DFT results

According to rev-vdW-DF2, Al5N2PAs2 (space group R3m, rhombohedral) has a calculated band gap of 0.0 eV.
According to LDA, FeAuNi (space group I4mm) has a calculated band gap of 0.0 eV.
According to r2SCAN, Ta3PtN (space group Pmmm, orthorhombic) has a calculated band gap of 0.0 eV.
At the RS-DDH level, Ba2AuO2Br (space group R-3m, rhombohedral) shows a calculated band gap of 4.4 eV.
According to HSE06, TlInBi2S4 (space group R-3m, rhombohedral) ((1+1) SL) has a calculated band gap of 0.5 eV.
According to SOGGA11, ReTiB2 (space group Amm2, orthorhombic) has a calculated band gap of 0.0 eV.
According to DSH, BeMg3SeTe3 (space group P3m1, trigonal) has a calculated band gap of 3.3 eV.
According to HSE03+SOC, Ti6VMoC4 (space group R3m, rhombohedral) has a calculated band gap of 0.0 eV.
According to PBEsol+D3(BJ), Mg2GeO4 (space group Fd-3m) has a calculated band gap of 3.3 eV. As measured, Mg2GeO4 (spinel, Fd-3m) has an optical gap of 5.1 eV (film, spectroscopic ellipsometry).
At the HISS+SOC level, PbSi2Ge3 (space group P3m1) shows a calculated band gap of 0.0 eV.
According to PBEsol, Sn2GeSi (space group P-6m2, hexagonal) has a calculated band gap of 0.0 eV.
According to B3LYP, In3P2Sb (space group I-4m2, tetragonal) (at a pressure of 2 GPa) has a calculated band gap of 1.0 eV.
According to r2SCAN, VAl5 (space group P6322, hexagonal) has a calculated band gap of 0.0 eV.
According to HSE06, Nb2W2CN3 (space group Pmm2, orthorhombic) has a calculated band gap of 0.0 eV.
According to rev-vdW-DF2, TaRu3 (space group I4/mmm, tetragonal) has a calculated band gap of 0.0 eV.
At the DD-r2SCANH level, CNH6F (space group R3m) (+1.5% biaxial strain in the (0001) plane) shows a calculated band gap of 11.4 eV.
According to HSE06, Rb2ZnGeSe4 (space group I-42m, tetragonal) ((100) in-plane biaxial strain of -1%) has a calculated band gap of 2.7 eV.
At the HISS level, MgGeP2 (space group I-42d) (+0.8% uniaxial strain along [001]) shows a calculated band gap of 2.4 eV. When unstrained MgGeP2 (sphalerite, F-43m) is measured, the band gap is 2.0 eV.
According to GW (G₀W₀@HSE06), CdGeBr4 (space group C2/m, monoclinic) has a calculated band gap of 4.0 eV.
At the WC level, wurtzite magnesium telluride ((0001) in-plane biaxial strain of -1.5%) shows a calculated band gap of 2.4 eV. In experiments on unstrained MgTe (β, wurtzite, P63mc), the band gap is 3.49 eV (direct).
At the HSE06 level, Hg2Zn3S2Te3 (space group Imm2, orthorhombic) (+2% strain along [100], no Poisson relaxation) shows a calculated band gap of 0.8 eV.
At the optB88-vdW level, NbPtSi (space group P63mc) (on the lattice of HfPtSi) shows a calculated band gap of 0.0 eV.
According to r2SCAN+SOC, SrCaNI (space group P-3m1, trigonal) ((0001) in-plane biaxial strain of -1%) has a calculated band gap of 2.4 eV.
According to SCAN, HfRh2Zn (space group Fm-3m, cubic) has a calculated band gap of 0.0 eV.
According to AM05, In2Ga3P3As2 (space group R3m) (+0.5% biaxial strain in the (11-20) plane) (remark: doubtful: the gap is so narrow that the bands may be crossed or inverted) has a calculated band gap of 0.1 eV.
At the PBEsol+DMFT level, L12 PtFe3 (space group Pm-3m, cubic) shows a calculated band gap of 0.0 eV.
According to HSE06, Sn3SiO8 (space group Immm, orthorhombic) has a calculated band gap of 3.4 eV.
At the GW (G₀W₀@r2SCAN) level, Na2YBiTe4 (space group P2/m) (-2% biaxial strain in the (100) plane) shows a calculated band gap of 2.3 eV.
At the HSE06 level, zinc tin phosphide (space group P-4m2, tetragonal) ((001) in-plane biaxial strain of -2%) shows a calculated band gap of 1.4 eV. As measured, unstrained ZnSnP2 (I-42d) has a band gap of 1.45 eV (298 K).
According to HSE06, chalcopyrite magnesium silicon phosphide (space group I-42d, tetragonal) (-1.5% [001] uniaxial strain) has a calculated band gap of 1.9 eV. In the lab, unstrained MgSiP2 (chalcopyrite, I-42d) shows a band gap of 2.03 eV.
At the HSE06 level, Ru5Ge (space group P2/m) (+2% uniaxial strain along [010]) shows a calculated band gap of 0.0 eV.
According to vdW-DF2, Sc2FeRu (space group P4/mmm, tetragonal) has a calculated band gap of 0.0 eV.